{"formula": "titanium(IV) oxide", "case": "film with its surfaces parallel to the (110) planes, about 12 Å thick, with Se for the outermost O", "xc": "HSEsol", "total magnetic moment per atom [μB/atom]": 0.1}
{"formula": "Pd2SiGe(001) surface", "sg": "P21, No. 4", "case": "10.7 Å film", "xc": "DFT (PBE)", "calculated electronic band gap [eV]": 0.0}
{"formula": "Heusler SnMnNi2", "sg": "Fm-3m, No. 225", "xc": "DFT-LDA", "calculated electronic band gap [eV]": 0.0}
{"formula": "Ga6TeSe5", "case": "sheet", "xc": "HSE06+D3(BJ)", "calculated electronic band gap [eV]": 2.5}
{"formula": "W2Se3Te", "case": "atomically thin sheet", "xc": "DFT (PBEsol)", "remark": "doubtful", "IP [eV]": 4.8}
{"formula": "Zn2CdMgS4(010) surface", "sg": "Cm, No. 8", "case": "3.9 Å film", "xc": "HSE06 hybrid DFT", "IP [eV]": 7.0}
{"formula": "TaZr3Se8", "sg": "P2/m, No. 10", "case": "atomically thin sheet, 1 layer", "xc": "PBE+D3(BJ)", "DOS within ~0.2 eV of EF [states/eV per atom]": 0.320}
{"formula": "SnSSe", "case": "atomically thin sheet", "xc": "r²SCAN+D3(BJ)", "remark": "doubtful", "IP [eV]": 6.3}
{"formula": "AlGa3P3Sb", "sg": "Cm, No. 8", "xc": "DFT (PBEsol)", "average volume per atom [Å³/atom]": 22}
{"formula": "Sr2HfRuO6", "sg": "I4/m", "case": "Cl substituting for O (6-fold site), 8.33% Cl", "xc": "DFT (PBEsol)", "net spin magnetisation per cell [μB]": 2.99, "maximum spin magnetic moment on a single atom [μB]": 1.266}
{"formula": "GaInAl4Se6", "case": "atomically thin sheet", "xc": "DFT (PBEsol)", "remark": "doubtful: it includes the strain energy of another functional's geometry", "formation energy per atom [eV per atom]": -0.6}
{"formula": "ZnGeBr6", "sg": "R3, No. 146", "xc": "PBEsol+D3", "electron band mass [m_0]": 0.45}
{"formula": "GaInS3(11-20) surface", "sg": "R3c, No. 161", "case": "6.4 Å film", "xc": "PBEsol+D3", "remark": "doubtful: it includes the strain energy of another functional's geometry", "E_surf [J/m2]": 0.7}
{"formula": "ilmenite-type lithium metaniobate(0001) surface", "sg": "R-3, No. 148", "case": "14.2 Å film", "xc": "DFT (PBE)", "electron affinity (EA) [eV]": 2.9, "lab value": "LiNbO3 (R3c): electron affinity = 1.5 eV"}
{"formula": "gallium(III) antimonide(110) surface", "case": "4.4 Å film", "xc": "PBE+D3", "IP [eV]": 4.8, "lab value": "ionisation energy = 4.79 eV (single crystal, (110) face, 1x1 surface)"}
{"formula": "NbWS2Se2", "sg": "P3m1, No. 156", "case": "niobium-site chromium (Cr_Nb), 1 in 4", "xc": "PBE+D3(BJ)", "lattice parameter along the a axis [Å]": 3.260, "lattice constant c [Å]": 12.33, "avg. dopant–NN distance (6 neighbors) [Å]": 2.418, "volumetric strain based on volume per atom [%]": -1.623}